Calculated properties

| crystal | space group | system | method | remark | result |
|---|---|---|---|---|---|
| Pd3Cu | P63/mmc | - | HSE | doubtful: it includes the strain energy of another functional's geometry | formation energy -0.10 eV/atom |
| Ca3Pd2 | P4/mbm, no. 127 | neutral Ca vacancy (V_{Ca}) (4-fold site), 30-site supercell | r²SCAN | - | mean outward shift of the defect site's first shell of neighbours 0.193 Å; largest shift of a host atom 0.199 Å |
| InGa5Al2N8 | P3m1, no. 156 | neutral native Al interstitial (Al_{i}), 48-atom supercell, referenced to the pure elements | HSE | doubtful: it includes the strain energy of another functional's geometry | formation energy 5.72 eV |
| Hf2Ti6C5 | Cm, no. 8 | neutral Hf vacancy (V_{Hf}) (3-fold site), 26-atom supercell, referenced to the pure elements | r2SCAN+SOC | doubtful: it includes the strain energy of another functional's geometry | formation energy 4.26 eV |